{"formula": "amorphous InGaZnO4 with a low mass density of 5.53 g cm⁻³", "case": "Ga atom (neighbours O at 1.81, 1.84, 1.86 and 1.87 Å; nearest metal Zn at 2.88 Å), defect-free quenched configuration #4", "xc": "LAK ΔSCF on r2SCAN geometries", "remark": "not checked against measurements; a learned potential made the glass", "EB(Ga 2p) − ⟨EB(Ga 2p, defect-free film)⟩ [eV]": -0.36}